Computed values

| formula | space group | method | result |
|---|---|---|---|
| AuGa2Se4 (gold gallium selenide) | P-42m | r2SCAN+rVV10 | mean Bader charge (Au) 0.06 e; mean Bader charge (Ga) 1.05 e; mean Bader charge (Se) -0.54 e |
| Rh2GeAs | Pmc21 | r2SCAN | unscreened plasma energy of free electrons 3.61 eV; least unscreened plasma energy over polarisations 2.71 eV; lowest plasmon 21.16 eV; sunlight absorbed by an opaque piece 50 %; daylight through a 10 nm film 20 %; width of hyperbolic range 0.05 eV |
| intermetallic Sc6Cu5Al | Cmmm | r2SCAN | mean Bader basin volume (Sc) 11.8 Å³; mean Bader basin volume (Cu) 22.9 Å³; mean Bader basin volume (Al) 24.0 Å³ |
| La3ScSb2 | Immm | r2SCAN+rVV10 | electrons per atom (filled shells, Sb 5s) 1.5; band centre from the Fermi level (filled shells, Sb 5s) -9.48 eV; electrons per atom (filled shells, Sb 5p) 3.7; band centre from the Fermi level (filled shells, Sb 5p) -2.78 eV |
| TlBr2 (thallium bromide) | Pnna | r2SCAN+rVV10 | elastic constant (C44) 4.9 GPa; elastic constant (C55) 3.6 GPa; elastic constant (C66) 8.0 GPa |
| Tl2ZnSiSe4 | I-42m | r2SCAN+rVV10 | volume 25.5 Å³/atom |
| Cs3BeBr5 (cesium beryllium bromide) | I4/mcm | r2SCAN+rVV10 | mean Bader basin volume (Cs) 38.5 Å³; mean Bader basin volume (Be) 2.1 Å³; mean Bader basin volume (Br) 41.7 Å³ |
| Sr3TiTa4O15 | Pc | r2SCAN | mean Bader basin volume (Sr) 16.9 Å³; mean Bader basin volume (Ti) 6.8 Å³; mean Bader basin volume (Ta) 9.0 Å³; mean Bader basin volume (O) 14.2 Å³ |